1. RhPt (P4/mmm): DFT (PBEsol) E_f -0.01 eV atom⁻¹
2. Zn4S3Te (P-4m2): PET-OMat-S (machine-learned potential) E_f -0.69 eV atom⁻¹
3. SbAlB2P4 (Pm): r2SCAN meta-GGA E_f 0.07 eV atom⁻¹
4. Hf2ZrNbN4 (Pmmm): TM (remark: doubtful: it includes the strain energy of another functional's geometry) E_f -1.69 eV atom⁻¹
5. tetragonal Rh4YP3 (P4/mmm): r2SCAN meta-GGA E_f -1.06 eV atom⁻¹
6. monoclinic ordered WS0.5TeSe0.5 (Cm): optB88-vdW E_f -0.36 eV atom⁻¹
7. rhombohedral Zr2GeC (R3m): r2SCAN meta-GGA E_f -0.90 eV atom⁻¹
8. hexagonal Cu4Ti3Si2 (P-62m): vdW-DF3-opt1 E_f -0.44 eV atom⁻¹
9. orthorhombic ordered Ga1.5Al0.5NP (Cmm2): DFT (PBEsol) E_f -0.38 eV atom⁻¹
10. V5Pt (Cmmm): PET-OMat-S (machine-learned potential) E_f -0.26 eV atom⁻¹
11. tetragonal InNaGeO4 (I-4): RPA@r2SCAN E_f -1.81 eV atom⁻¹
12. monoclinic PbNa2K2O4 (C2/m): RPA@r2SCAN E_f -1.41 eV atom⁻¹
13. monoclinic ordered TiAsTe0.75Se0.25 (C2): PET-MAD-S 1.6 (machine-learned potential) E_f -0.82 eV atom⁻¹
14. rhombohedral CuBeSb (R-3m): DFT (PBEsol) E_f 0.11 eV atom⁻¹
15. Ta3RuVN5 (P3m1): r2SCAN meta-GGA E_f -0.83 eV atom⁻¹
16. ilmenite-type ZnSnO3 (R-3): DFT (PBEsol) E_f -1.58 eV atom⁻¹
17. SrZnO2 (P4/mmm): r2SCAN meta-GGA E_f -2.16 eV atom⁻¹
18. monoclinic SnHf3O8 (P2): HSE06 hybrid DFT (remark: doubtful: it includes the strain energy of another functional's geometry) E_f -3.12 eV atom⁻¹
19. cubic Rh3RuSr8 (Pm-3m): r2SCAN meta-GGA E_f 0.05 eV atom⁻¹
20. K3Na3Sb2AsH3 (R3): DFT-LDA (remark: doubtful: it includes the strain energy of another functional's geometry) E_f -0.33 eV atom⁻¹
21. hexagonal Zn4YAg (P6/mmm): MS2 E_f -0.27 eV atom⁻¹
22. rhombohedral ordered In0.4Al0.6P0.4As0.6 (R3m): AM05 (remark: doubtful: it includes the strain energy of another functional's geometry) E_f -0.32 eV atom⁻¹
23. tetragonal InPt2TiSr (I-4m2): HSE06 hybrid DFT E_f -0.76 eV atom⁻¹
24. tetragonal ZnCs2F4 (I4/mmm): LAK (remark: doubtful: it includes the strain energy of another functional's geometry) E_f -2.97 eV atom⁻¹
25. orthorhombic ZrKF5 (Immm): r2SCAN meta-GGA E_f -3.77 eV atom⁻¹
26. Ga2Al2PAs3 (Amm2): DFT (PBEsol) E_f -0.40 eV atom⁻¹
27. tetragonal Ag2Zr (I4/mmm): HSE06 hybrid DFT E_f -0.02 eV atom⁻¹
28. orthorhombic MoWSiN (Pmm2): PET-MAD-S 1.6 (machine-learned potential) E_f -0.12 eV atom⁻¹
29. trigonal Nb3TiC2Sn2 (P3m1): DFT (PBEsol) E_f -0.61 eV atom⁻¹
30. VTiTaO6 (P42nm): AM05 (remark: doubtful: it includes the strain energy of another functional's geometry) E_f -2.81 eV atom⁻¹
31. AgBiF4 (P4/mmm): rMS-RPBEl E_f -1.70 eV atom⁻¹
32. monoclinic Fe3Co2 (C2/m): rev-vdW-DF2 (remark: doubtful: it includes the strain energy of another functional's geometry) E_f 0.01 eV atom⁻¹